DFT results

At the RPBE level, Si diffusion along the Σ7 (21-30)[0001] symmetric tilt grain boundary in hcp Ru (remark: the same calculation in r2SCAN missed its lab check) shows a Q along [0001] (formation + migration) of 1.78 eV and a Q along [4-510] (formation + migration) of 3.67 eV.